Crystal; Symmetry; Method; Result
NaMn2Se3; P-3m1; r2SCAN; "nearest-neighbour bond length d(Mn–Se) 2.57 Å; nearest-neighbour bond length d(Na–Se) 2.97 Å"
Zr₄Ru₂Rh; No. 166; r2SCAN; "modulus of rigidity 51.3 GPa; E-modulus 139 GPa; Poisson's coefficient ν 0.35; ρ_calc 8.24 g cm⁻³; inverse volume compressibility 154 GPa; universal anisotropic index 1.4"